Computed values

When Hf on B's site in cubic BAs [F-43m] (charge -1, Hf relaxed off the site, like an interstitial beside a vacancy) is calculated with HSE06 (remark: rough, as its electronic state depends on the k-points), the shortest Hf–B distance among the neighbors of Hf and of its initial site is 2.16 angstrom, the d(Hf–B) for the 2nd closest B neighboring Hf or its starting site is 2.29 angstrom, the d(Hf–B) for the 3rd closest B neighboring Hf or its starting site is 2.31 angstrom, the interatomic distance from Hf to each of its 2 nearest As among the neighbours of Hf and of its original site is 2.47 angstrom, the d(Hf–As) for the 3rd closest As neighboring Hf or its starting site is 2.49 angstrom and the d(Hf–As) for the 4th closest As atom among the neighbours of Hf and of its initial site is 2.60 angstrom.